Calculated properties

In4Sb3As (P-43m); r²SCAN+rVV10; magnetization M 0.00 μB per atom
MgTiN2 (R-3m); PBEsol; magnetization M 0.00 μB per atom
V2SiO7 (Pa-3); r2SCAN; magnetization M 0.00 μB per atom
Pd2BiTe (P-6m2); r2SCAN; magnetization M 0.00 μB per atom